Computed values

compound; symmetry; case; functional; remark; substitutional energy [eV]
AuCoS2; P63/mmc; Rh substituting for Co, 1 in 8; mBEEF; doubtful: it includes the strain energy of another functional's geometry; 0.00
Ba6PtS5; C2/m; P substituting for S (site 3 of 3), 1 in 15; DFT (PBEsol); -; 3.38
In2Si2O7 (indium disilicate); Fd-3m; Sb atom occupying a Si lattice site, substituted fraction x = 1/8; MACE-MPA-0 (machine-learned potential); -; 4.24
CuYTe2; P2/m; As atom occupying a Te lattice site (next to 2 Cu), substituted fraction x = 1/16; HSE06 hybrid DFT; -; 1.24
BiNbO4 (bismuth niobate); C2/c; W atom occupying a Nb lattice site, substituted fraction x = 1/4; rMS-RPBEl; doubtful: it includes the strain energy of another functional's geometry; 3.30
Ba2Mg6Ga3; P31m; Pb substituting for Ga, 1 in 9; PET-OMat-S (machine-learned potential); -; -0.27
PdSe2 (palladium diselenide); Pa-3; Pb atom occupying a Pd lattice site, substituted fraction x = 1/8; PET-OMat-S (machine-learned potential); -; 0.60
Bi4Si3O12; I-43d; Mo substituting for Si, 1 in 6; DFT-LDA; doubtful: it includes the strain energy of another functional's geometry; 5.01
La4AgZn3; P4/mmm; Sc substituting for La (next to 4 Ag, 6 La and 4 Zn), 1 in 16; PET-OMat-S (machine-learned potential); -; 0.14
RuPS; P21/c; Se atom occupying a S lattice site, substituted fraction x = 1/12; r2SCAN+rVV10; -; 0.71
ZnTa4C2P; P-6m2; In atom occupying a Zn lattice site, substituted fraction x = 1/4; mBEEF; doubtful: it includes the strain energy of another functional's geometry; -0.21
Au6Mg; P4/mmm; Li atom occupying an Au lattice site (8-fold site), substituted fraction x = 1/24; HSE06 hybrid DFT; -; -0.84
Cu3Au; P63/mmc; Ni atom occupying a Cu lattice site, substituted fraction x = 1/18; optB88-vdW; doubtful: it includes the strain energy of another functional's geometry; 0.08
PtZr2HfTe8; P3m1; Bi atom occupying a Te lattice site (site 3 of 8), substituted fraction x = 1/32; GAM; doubtful: it includes the strain energy of another functional's geometry; 1.32
Ag2BaSb2; Cmme; Ca atom occupying a Ba lattice site, substituted fraction x = 1/6; HSE06 hybrid DFT; -; 0.96
Ga3Al5P8; Amm2; Sn substituting for Ga (site 2 of 2), 1 in 6; r2SCAN meta-GGA; doubtful; 2.00
Cu4MgCa2Si3; C222; La atom occupying a Ca lattice site, substituted fraction x = 1/6; HSE06 hybrid DFT; -; -1.05
CuPbF6; P-1; Al substituting for Cu, 1 in 4; PET-OMat-S (machine-learned potential); -; -8.08
α′-InAg3; Pm-3m; Ru atom occupying an Ag lattice site, substituted fraction x = 1/24; DFT-LDA; doubtful: it includes the strain energy of another functional's geometry; 1.14
NbTi4C4; I4/m; N atom occupying a C lattice site, substituted fraction x = 1/16; HSE06 hybrid DFT; doubtful: it includes the strain energy of another functional's geometry; -1.86
TaAs (tantalum arsenide); I41md; Pb atom occupying an As lattice site, substituted fraction x = 1/18; optB88-vdW; doubtful: it includes the strain energy of another functional's geometry; 3.23
GaSc3CN; P-3m1; Hf atom occupying a Sc lattice site (next to 3 C), substituted fraction x = 1/18; PET-OMAD-S (machine-learned potential); -; -1.12
Sr2SnO4 (strontium orthostannate); P42/ncm; Au atom occupying a Sn lattice site, substituted fraction x = 1/4; HSE06 hybrid DFT; doubtful; 6.58
Pb7HgTe8; Pmmm; Bi substituting for Te (site 1 of 5), 1 in 16; DFT (PBEsol); -; 1.34
LaNi2In; P63/mmc; Sr substituting for La, 1 in 8; r2SCAN meta-GGA; doubtful; 0.75
Sc2S3; Fddd; Co substituting for Sc (site 2 of 2), 1 in 16; r2SCAN meta-GGA; -; 5.95
SrV2O5; Pmmn; Fe substituting for V, 1 in 8; vdW-DF2; doubtful: it includes the strain energy of another functional's geometry; 3.44
CrSc2SbO8; Cmmm; Hf atom occupying a Sc lattice site, substituted fraction x = 1/8; r2SCAN meta-GGA; doubtful; -1.76
GaInSSe; P2/m; Cd atom occupying an In lattice site, substituted fraction x = 1/8; DFT (PBEsol); -; 0.87
AlTiN; I-4m2; Zr atom occupying a Ti lattice site, substituted fraction x = 1/10; SevenNet-0 (machine-learned potential); -; 0.24
Nb2MoZn; P4/mmm; Ti substituting for Nb, 1 in 16; HSE06 hybrid DFT; doubtful: it includes the strain energy of another functional's geometry; -0.35
IrCa4O6; R-3c; In atom occupying a Ca lattice site (8-fold site), substituted fraction x = 1/16; r2SCAN+D3(BJ)-ATM; doubtful: it includes the strain energy of another functional's geometry; 3.84